Calculated properties

* Mg2Zn5O7 in R3m: r²SCAN lattice constant a 3.224 Å, lattice constant c 55.07 Å, density 4.899 g/cm³, mean distance to the nearest neighbour 1.969 Å
* tetragonal FeP2 in I4/mcm: PBEsol calculated band gap 0.00 eV [experiment: FeP2 (Pnnm): band gap = 0.37 eV]
* LaY3Ag4Te8 in P1: optB88-vdW (remark: doubtful: it includes the strain energy of another functional's geometry) energy of mixing from YAgTe2 and LaAgTe2 in the P212121 structure 2.681 meV/atom
* PtZnAu2 in I4/mmm: r²SCAN volume 16.1 Å³/atom